## tetragonal NbCu2Zn3 (P4/mmm), (110)-oriented surface, 6.0 Å film
DFT-HSE06 results
remark: doubtful: it includes the strain energy of another functional's geometry
surface energy per unit area: 1.66 J m⁻²

## tetragonal TiWCr2N2 (P4mm), C_N (next to 1 Cr, 1 Ti and 4 W), 1 in 8
DFT-PBEsol results
density of states within about 0.4 eV of the Fermi energy: 0.442 states/eV per atom

## hexagonal Zr3Ti3CoSeS (P-6)
BLYP results
remark: doubtful: it includes the strain energy of another functional's geometry
formation enthalpy: -0.69 eV atom⁻¹

## ZrTiMoO6 (P1)
PBEsol+DMFT results
largest persistent d-electron local moment in the paramagnet: 1.677 Bohr magnetons
highest instantaneous on-site magnetic moment of the d electrons: 2.144 Bohr magnetons

## triclinic Na8Mo2N4S3O (P1)
PET-MAD-S 1.6 (machine-learned potential) results
remark: doubtful: the cell and its end members may not have kept one structure
formation energy referenced to the P-1 phases of Na4MoN2O2 and Na4MoN2S2: 13.73 meV atom⁻¹

## rhombohedral Nb3Mo3PtAl (R3), neutral Pt_Nb, 32-atom cell, from the pure elements
DFT-r2SCAN results
formation energy: -0.48 eV

## tetragonal SnTe3 (P4/mmm)
MS-PBEl results
density of states within about 0.2 eV of the Fermi energy: 0.474 states/eV per atom

## monoclinic YIrO5 (C2/c), P_O (site 1 of 3), 1 in 20
DFT-HSE06 results
density of states within about 0.4 eV of the Fermi energy: 0.281 states/eV per atom

## Al6As5Sb (P-4m2), Ge substituting for As (site 3 of 3), 1 in 20
DFT-r2SCAN results
ΔE_sub: 2.12 eV

## orthorhombic Ta5B2Si (Fmmm), Ge_Si, 1 in 4
DFT-HSE06 results
density of states within about 0.4 eV of the Fermi energy: 0.248 states/eV per atom

## monoclinic Sr2Ag2Ga (C2/c)
DFT-HSE06 results
remark: doubtful: it includes the strain energy of another functional's geometry
formation enthalpy: -0.30 eV atom⁻¹

## hexagonal Au3Ag2In (P-6m2)
SevenNet-l3i5 (machine-learned potential) results
formation enthalpy: 0.03 eV atom⁻¹

## hexagonal Sr3InO (P63/mmc)
MACE-MPA-0 (machine-learned potential) results
cell volume per atom: 29.1 Å^3/atom

## rhombohedral MgCd2ZnS4 (R3m), (11-20)-oriented surface, 4.0 Å film
WC results
electron affinity: 3.60 eV

## monoclinic Na2ScCrO4 (P2/m)
DFT (LDA) results
maximum site-projected spin moment: 2.769 Bohr magnetons

## hexagonal ordered InSe0.5S0.5 (P63mc), neutral S_i, 48-atom cell
r2SCAN+D3(BJ) results
maximum atomic displacement in the host lattice: 1.392 Å

## monoclinic Ti6VRh5 (C2/m), Au_Rh (next to 4 Rh, 8 Ti and 2 V), 1 in 15
DFT-r2SCAN results
density of states within about 0.4 eV of the Fermi energy: 0.882 states/eV per atom

## FrRhF6 (R-3)
DFT-PBEsol results
net magnetic moment μ: 0.25 Bohr magnetons per atom

## hexagonal pentaniobium trisilicide (Nb5Si3) (P63/mcm), In_Si, 1 in 12
DFT-PBEsol results
density of states within about 0.4 eV of the Fermi energy: 0.622 states/eV per atom

## trigonal RbAg3Te2 (P-3m1), neutral Vac_Rb, 36-atom cell
DFT-r2SCAN results
mean outward relaxation of the nearest neighbours around the defect: -0.036 Å
maximum atomic displacement in the host lattice: 0.055 Å

## tetragonal TiWPt2Si4 (P4/mmm), Ta_Ti, 1 in 4
r2SCAN+D3(BJ) results
ΔE_sub: 0.82 eV

## rhombohedral PtN2O2 (R-3m)
optB88-vdW results
computed largest eigenvalue gap in the neighborhood of the Fermi level: 1.634 eV
computed E_LUMO − E_HOMO: 1.634 eV

## rhombohedral MgY3N (R-3c)
SevenNet-l3i5 (machine-learned potential) results
remark: doubtful; without LO-TO splitting
highest phonon wavenumber at q = 0 (without LO–TO splitting): 401 cm⁻¹

## hexagonal Cr4AuGaC2 (P-6m2), neutral Ga_Cr (site 1 of 2), 32-atom cell
DFT-r2SCAN results
remark: doubtful: the cells may be in different spin or electronic states, so their differences needn't come from the stated change
density of states within about 0.4 eV of the Fermi energy: 0.697 states/eV per atom